rev-vdW-DF2 gives the reaction CH3CH2I* → C2H5* + I* on Mo(110) precovered with 1.7 PhEt per nm² (1.75 nm² cell, PhEt: ethylbenzene) (remark: this method missed its lab check on clean surfaces' barriers; a structure isn't fully relaxed; the search may have missed a lower arrangement of the layer; any barrier to entering the layer is left out) an ETS − E(gas-phase reactant) of -0.98 eV. HISS gives a Ga dangling bond (backed by three N) with Mg in place of the Ga near the interface of Al2O3 on Al0.25Ga0.75N(0001) (0.8 Å into the Al0.25Ga0.75N from interface 1, the Ga face, (0001), of Al0.25Ga0.75N against Al2O3) (remark: one site in one model; shallow levels aren't counted) a defect charge q stable over the whole Al0.25Ga0.75N bandgap of 0.00 e. PBEsol ΔSCF on r2SCAN+rVV10 geometries gives a C atom (bonded to 3 H and Si; one of 3 alike) of intact adsorbed trimethyl(pyrrolidino)silane on hydroxylated anatase TiO2(001), with 4.7 terminal OH per nm² (coverage 0.78 per nm²) (remark: not checked against measurements; the real surface's full reconstruction is left out; at best metastable, as a reacted form is lower) a core-level C 1s binding-energy shift (relative to C bonded to 3 H and Si in gaseous SiMe3(NC4H8)) of -0.26 eV. DD-PBE0 on HSE06 geometries gives interstitial iridium (Ir_{i}) in monoclinic HfO2 in P2_1/c, monoclinic (charge +2, spin 1/2, about Ci symmetry, nucleus: Hf with 7 O at 2.02 to 2.29 Å, 4.73 Å from the atom with the most spin, mean of 2 alike) (remark: hardly checked against measurements for such a metal; the isotropic part lacks core polarization) an isotropic hyperfine coupling constant of ¹⁷⁷Hf of 8.80 MHz and a ¹⁷⁷Hf anisotropic hyperfine parameter b (A∥ = a + 2b) of 1.44 MHz. HISS predicts that O_i point defect near the interface of a-Al2O3 on a-SiO2 (4.7 Å into the amorphous Al2O3 from interface 1, bonded to 2 Al + 1 O at charge +1, bonded to 3 Al at charge -2) (remark: one site in one model; the glass itself may hold the carrier; includes a wider rearrangement of the stack; its depth differs with its charge; the same calculation in HSE06 missed its lab check) has a trap energy ET − EV for the +1/0 transition, with respect to the a-Al2O3 valence band of 0.43 eV. r2SCAN meta-GGA predicts that an H atom (of a hydroxyl; nearest O at 0.981 and 1.99 Å; its O has In at 2.19 Å (which has 6 O), In at 2.23 Å (6 O), Ga at 2.24 Å (6 O)) at interstitial H (charge -1; as a hydroxyl; nearest metals Ga at 2.6 Å, In at 2.7 Å, In at 2.7 Å, In at 2.8 Å and Ga at 3.0 Å) in amorphous indium-gallium oxide (2:1 In:Ga) (remark: such values missed their lab check, which had only other elements; a learned potential made the glass; it may ionize in a larger cell; metals trap two of the electrons, and in HSE06 such forms are almost never as stable as charge +1) has a ²H quadrupole coupling constant C_Q of 0.249 MHz and an EFG tensor asymmetry of 0.04. HSE06 hybrid DFT gives polar orthorhombic (Pca21) Hf0.5Zr0.5O2 with Y on 12.5% of the cation sites and Mo on 6.25% of the cation sites (stress-free, one quasi-random Hf13Zr13Y4Mo2O64 cell) (remark: not checked against measurements) a ⟨ε∞⟩ of 4.57. r2SCAN meta-GGA gives a carbon–tungsten defect pair (C_{O}–W_{Hf}) in hafnium zirconium oxide (HfZrO4) in Pc, monoclinic (polar orthorhombic phase, Hf and Zr in alternate (001) planes, charge -2, on the O site with 2 Hf at 2.13 to 2.25 Å and 2 Zr at 2.13 to 2.26 Å, atom: Hf with 6 O at 2.08 to 2.21 Å and 1 C at 2.25 Å, 2.2 Å from the defect) a ground-state q_Bader(Hf) of 2.55 e and a Δq_Bader(Hf) relative to the pristine bulk of -0.11 e. ωB97M-V/SMD//B3LYP-D4 with 12 explicit outer waters predicts that the acid dissociation [Cu(C2H3N3)2(H2O)3]²⁺ ⇌ [Cu(C2H2N3)(C2H3N3)(H2O)3]⁺ + H⁺ in water (ligand, in any protonation state: 1,2,4-triazole) (remark: this method missed its lab check; the method's mean absolute error on like measurements is 1.6 log units) has an acidity constant pK_a at 25 °C of 4.4 and a standard Gibbs energy of reaction (ΔrG°) at 25 °C of 24.9 kJ/mol. BEEF-vdW on rescaled rev-vdW-DF2 geometries gives atomic P on the Co/Si-terminated CoSi2(110) surface (1.2 P atoms/nm², most stable site) (remark: the same calculation in rev-vdW-DF2 missed its lab check on pure metals) an energy of adsorption per phosphorus atom from PH3 gas with 3/2 H2 gas given off (negative for an exothermic process) of -0.97 eV. HSE06 on r2SCAN geometries gives a Zn atom (bonded to 4 O; 3.03 Å from the defect) at interstitial H (charge -1; as H on metal; nearest metals Zn at 1.7 Å, In at 1.8 Å, Zn at 2.7 Å, Zn at 2.8 Å and Zn at 3.0 Å) in amorphous In-Ga-Zn-O (In:Ga:Zn = 2:1:3) (remark: such values missed their lab check; a learned potential made the glass; usually not the lowest form at this charge; includes a lasting rearrangement of the glass; the sign means little, as η is near 1) a ⁶⁷Zn C_Q of 17.4 MHz. GGA-PBEsol predicts that W-for-Cu substitution at the coincidence-site-lattice interface of θ-CuAl2(001) (Al-terminated) and α-quartz SiO2(0001) (O-terminated) (one solute atom per 1.08 nm², matched at 3:5 surface cells, rotated by 15°, SiO2 strained by 3.5% and -0.4%) (remark: the same calculation in r2SCAN missed its lab check; an idealized interface, with no sites tried inside the SiO2; the partner has distorted; the conductor would break within itself first; the fracture surfaces are metastable; the bare oxygen-rich face may have a lower form) has a Δ(2γ_int) per solute atom in the Rice-Wang model, solute on the CuAl2 fracture surface (negative = embrittling) of 0.74 eV.